Compound & Symmetry & Case & expt. & Method & Remark & Result \\
\hline
MgSe2Sn & P4/nmm, #129 & 2 + 2 superlattice & - & PET-OMat-S (machine-learned potential) & - & volume per atom 25 A^3/atom \\
ordered Ga0.5Al0.5Se0.5S0.5 & - & 2D form, two layers, parallel, Se over S & - & r2SCAN-L & doubtful & electron affinity χ 3.3 eV \\
U2CuAuSn2 & P-3m1 & 2 + 2 superlattice & - & GGA-PBEsol & - & magnetic moment per atom 0.9 μB per atom \\
AlNaTe2 & P-3m1, #164 & - & - & MACE-MPA-0 (machine-learned potential) & - & modulus of rigidity (Hill average) 17.84 GPa; E_VRH 45.16 GPa; C11 68.84 GPa; C12 27.40 GPa; C13 13.73 GPa; C33 49.36 GPa \\
Ti2Ge & I4/mcm & - & - & r²SCAN & - & density 5.760 g/cm3; mean nearest-neighbour (NN) spacing 2.617 angstrom; cell length a 6.190 angstrom; lattice parameter c 5.066 angstrom; average distance between Ti and its 15 nearest neighbours 3.026 angstrom \\
Al2Gd & P6/mmm, #191 & - & - & r2SCAN+SOC & - & N(E) within ~0.4 eV of E_F 0.410 states/eV per atom; largest atomic spin magnetic moment 6.869 μ_B; max. abs. orbital moment on a single atom 0.019 μ_B \\
Co4Ir2MoNb & C2, #5 & 2 + 2 superlattice & - & r²SCAN & - & volume per atom 13 A^3/atom \\
Pb4Cd2Se3S3 & Pmmm & 1 + 1 superlattice & - & r²SCAN & - & reciprocal of the direction-averaged inverse hole effective mass 0.259 mₑ \\
AlCd2HfPd4 & P4/nmm, #129 & 2 + 2 superlattice & - & GGA-PBEsol & - & volume per atom 16 A^3/atom \\
CdPbSTe & R3m, #160 & - & - & r2SCAN+D3(BJ) & doubtful: it includes the strain energy of another functional's geometry & E_f -0.5 eV per atom \\
Cl5KRbTi & Pmmm, #47 & 1 + 1 superlattice & - & PBEsol+DMFT & - & highest long-lived on-site d-electron moment in the paramagnetic (PM) phase 0.989 μ_B; largest unscreened (instantaneous) d-shell local moment 1.405 μ_B \\
ordered Cd0.5Hg0.5SnSe & Pccm, #49 & 1 + 1 superlattice & - & SCAN & doubtful: it includes the strain energy of another functional's geometry & E_f -0.2 eV per atom \\
CsCN & R3m & - & CsCN (Pm-3m): formation enthalpy -27 kcal/mol (298 K) & RPA@r2SCAN & - & E_f -0.4 eV per atom \\
MgCdCo2Ni2In2 & P-4m2 & 1 + 1 superlattice & - & GGA-PBEsol & - & N(E) within ~0.4 eV of E_F 0.730 states/eV per atom; spin polarization near E_F -11.99 %; largest atomic spin magnetic moment 0.417 μ_B \\
CrFePt6 & Pmma & 2 + 2 superlattice & - & PBEsol+DMFT & - & computed E_gap 0.0 eV \\
Mo2Se4Te4TiV & P3m1, #156 & 1 + 1 superlattice & - & HSE & - & magnetic moment per atom 0.1 μB per atom \\
Cr3Sn2V3 & R32, #155 & 1 + 1 superlattice & - & HSE & - & volume per atom 14 A^3/atom \\
BCMn4 & Pbcm, #57 & 2 + 2 superlattice & - & GGA-PBEsol & - & density 8.005 g/cm3; mean nearest-neighbour (NN) spacing 2.082 angstrom; cell length a 9.727 angstrom; lattice parameter b 4.862 angstrom; lattice parameter c 4.256 angstrom; average distance between B and its 10 nearest neighbours 2.129 angstrom \\
GaIrLiNi & F-43m, #216 & - & - & SCAN & - & N(E) within ~0.4 eV of E_F 0.322 states/eV per atom \\
NiY & P6_3/mmc, #194 & - & - & vdW-DF3-opt2 & - & N(E) within ~0.4 eV of E_F 0.674 states/eV per atom \\
Pt2Mo-type MoNi2 & Immm & - & - & HSE & - & computed E_gap 0.0 eV \\
F8K2LaLu & P4/mmm, #123 & 2 + 2 superlattice & - & GGA-PBEsol & - & E_onset (α = 10 μm⁻¹) 7.358 eV; reflectance at 589 nm 5.016 %; index of refraction at 589 nm 1.577; k (589 nm) 0.000; index of refraction at 193 nm 1.803; k (193 nm) 0.005 \\
Ru2VZn & Fm-3m, #225 & - & - & TM & - & N(E) within ~0.4 eV of E_F 0.818 states/eV per atom \\
CCrHfN & Pmma, #51 & 2 + 2 superlattice & - & GAM & - & magnetic moment per atom 0.6 μB per atom \\